Simulation summary

spinel Y2CdS4 [Fd-3m] was studied in r2SCAN+rVV10, where its mass-specific isochoric heat capacity at 298 K equals 0.385 J g⁻¹ K⁻¹. Within r2SCAN+rVV10, rhombohedral BiAsTeSe2 [R3m] is found to have a mass-specific isochoric heat capacity at 298 K of 0.214 J g⁻¹ K⁻¹. tetragonal Mn4OF6 [P42/nmc] was studied in r2SCAN+U, where its mass-specific isochoric heat capacity at 298 K equals 0.684 J g⁻¹ K⁻¹. Within r²SCAN, Li3Al(BO3)2 [P-1] is found to have a mass-specific isochoric heat capacity at 298 K of 1.10 J g⁻¹ K⁻¹. Cd2Sn2AsP3 [C2] was studied in r2SCAN+rVV10, where its mass-specific isochoric heat capacity at 298 K equals 0.291 J g⁻¹ K⁻¹. Within r2SCAN+rVV10, rhombohedral MgC2S2O6F6 (Mg(OTf)2) [R-3] is found to have a mass-specific isochoric heat capacity at 298 K of 0.822 J g⁻¹ K⁻¹. Within r²SCAN, CaMg(TeO3)2 [C2/c] is found to have a mass-specific isochoric heat capacity at 298 K of 0.468 J g⁻¹ K⁻¹. Sn2O3 [R-3] was studied in r2SCAN+rVV10, where its mass-specific isochoric heat capacity at 298 K equals 0.344 J g⁻¹ K⁻¹. Within r2SCAN+U, monoclinic InV(PO4)2 [C2/m] is found to have a mass-specific isochoric heat capacity at 298 K of 0.544 J g⁻¹ K⁻¹. Within r2SCAN+rVV10, hexagonal RbAgTe [P63/mmc] is found to have a mass-specific isochoric heat capacity at 298 K of 0.229 J g⁻¹ K⁻¹. cubic lanthanum sesquioxide [Ia-3] was studied in r²SCAN, where its mass-specific isochoric heat capacity at 298 K equals 0.332 J g⁻¹ K⁻¹. Within r²SCAN, monoclinic BP3N6 [P21/c] is found to have a mass-specific isochoric heat capacity at 298 K of 0.644 J g⁻¹ K⁻¹.